Ru(0001): cyclo[C(CH₃)CH₂CH₂CH₂CH₂]* → cyclo[C(CH₃)CH₂CH₂CH₂CH]* + H*
functional: rev-vdW-DF2
remark: this method missed its lab check
activation barrier relative to the adsorbed reactant: 0.33 eV

dissociation of adsorbed SiHF₂ into adsorbed SiF₂ and H on Mo(321)
functional: r2SCAN+rVV10//rev-vdW-DF2
remark: the same calculation in rev-vdW-DF2 missed its lab check
activation barrier relative to the adsorbed reactant: 0.17 eV

HCO* → CH* + O* on Rh(111) already carrying 4.0 × 10¹⁴ C adatoms/cm², 1.01 nm² cell
functional: r2SCAN+rVV10//rev-vdW-DF2
remark: the same calculation in rev-vdW-DF2 missed its lab check on clean surfaces' barriers; the layer rearranges into a higher form than its reference, and a lower one may exist; the slab's lower magnetic state isn't used
activation barrier relative to the adsorbed reactant: 1.61 eV
transition-state energy relative to the separately adsorbed products: 1.68 eV
transition-state destabilisation relative to the clean surface, both energies referenced to the gas (positive = less stable): 0.53 eV